Crystal & Space group & Method & Cell volume per atom [A^3/atom] \\
\hline
MnCdV2O7 & C2 & r²SCAN+rVV10 & 13 \\
ordered Cd$_{0.5}$Mg$_{0.5}$Te & P3m1, no. 156 & GGA-PBEsol & 34 \\
ordered InTe$_{0.5}$Se$_{0.5}$ & Cm, no. 8 & rev-vdW-DF2 & 33 \\
Na2BrCl & P4/mmm & LAK & 23 \\